Task: estimate the r2SCAN+rVV10 result for LaAuOTe (space group P4/nmm).
Answer: volume 21.7 Å³/atom

Q: What does r²SCAN give for UHTe (space group #129)?
A: The density is 9.78 g/cm³, the energy above competing phases is 22 meV/atom, the cohesive energy is 4.29 eV/atom and the states at Fermi level is 0.13 per eV per atom.

Task: estimate the GGA-PBE result for BaTe2 (space group I4/mmm).
Answer: computed band gap 0.51 eV

Task: estimate the r²SCAN result for HfVGe (space group #129).
Answer: bulk modulus 166 GPa

Q: What does GGA-PBE give for ErFe2B2 (space group I4/mmm) (no spin)?
A: The bulk modulus is 121 GPa.

Task: estimate the r²SCAN result for CuBeGeO4 (space group Pccm).
Answer: computed least direct gap 1.58 eV

Task: estimate the r²SCAN result for Os2TiGa (space group #225).
Answer: bulk modulus 267 GPa

Task: estimate the r2SCAN+U+rVV10 result for RbMoBr4 (space group #123).
Answer: formation energy -1.06 eV/atom

Task: estimate the r²SCAN result for Zr2FeH5 (space group #87).
Answer: net magnetic moment 0.00 μB/atom

Q: What does r2SCAN+U give for KLiNi2O4 (space group #14)?
A: The formation energy is -1.34 eV/atom.

Q: What does r2SCAN+rVV10 give for KMgN (space group #129)?
A: The volume is 15.8 Å³/atom.

Q: What does r2SCAN+rVV10 give for Ba2Sr3Cl9 (space group #59)?
A: The formation energy is -2.80 eV/atom.